r²SCAN on r²SCAN+rVV10 geometries predicts that a C atom (in C8H13HfO; bonded to 3 H and C) of the adsorbed product of the step O-H* + Hf(MeCp)2Me(OMe) → O-Hf(MeCp)Me(OMe)* + MeCpH on α-cristobalite SiO2(101) slab with single (Q3) silanols at a coverage of 4.9 nm⁻² (coverage 0.61 per nm²) (remark: the product may have lower forms) has a Bader charge of C (ground state) of 0.03 e, a Bader charge of C (with the core hole, counting its charge) of -1.12 e and an adsorbate's gain of Bader electrons with the core hole (which overstates the charge transfer) of 0.08.